Computed values

1. Zn6S3TeSe2 (space group C2, #5): revTPSS (remark: doubtful: it includes the strain energy of another functional's geometry) E_mix (ref. Zn2STe and Zn2SSe, both P-4m2) 2.779 meV per atom